Calculated properties

Crystal	Space group	Functional	Result	measured
YWN3	R3c	r²SCAN	crystallographic density D$_x$ 8.55 g cm⁻³; formation energy ΔE$_{cp}$ relative to the most competing phases 46 meV/atom; atomisation energy per atom 6.47 eV atom⁻¹	-
hexagonal Mn$_5$Si$_3$	P6$_3$/mcm, no. 193	r²SCAN	crystallographic density D$_x$ 5.89 g cm⁻³; formation energy ΔE$_{cp}$ relative to the most competing phases -60 meV/atom; atomisation energy per atom 4.15 eV atom⁻¹; density of states at the Fermi level 0.35 per eV per atom	density 6.02 g/cm³ (X-ray)